DFT results

formula  functional  remark  result
amorphous Sb22Te49Se29  r2SCAN+rVV10  a learned potential made the glass  density ρ 5.556 g/cm^3; elastic modulus 18.7 GPa; CN_avg 2.43; average bond distance 2.757 Å; formation energy per atom (E_form) -0.0162 eV atom⁻¹
glassy (HfO₂)₀.₈₃(SrO)₀.₁₇  r2SCAN+rVV10  a learned potential made the glass  density ρ 8.558 g/cm^3; elastic modulus 125 GPa; mean cationic coordination number ⟨CN⟩ 6.44; average bond distance 2.195 Å; formation energy per atom (E_form) -3.70 eV atom⁻¹
amorphous Sn57Ga32Si11 oxide  r2SCAN+rVV10  a learned potential made the glass  density ρ 5.783 g/cm^3; elastic modulus 120 GPa; mean cationic coordination number ⟨CN⟩ 5.32; average bond distance 1.988 Å; formation energy per atom (E_form) -1.93 eV atom⁻¹
glassy (ZrO₂)₀.₉₆₄(Y₂O₃)₀.₀₃₆  r2SCAN+rVV10  a learned potential made the glass  density ρ 5.547 g/cm^3; elastic modulus 146 GPa; mean cationic coordination number ⟨CN⟩ 6.63; average bond distance 2.151 Å; formation energy per atom (E_form) -3.68 eV atom⁻¹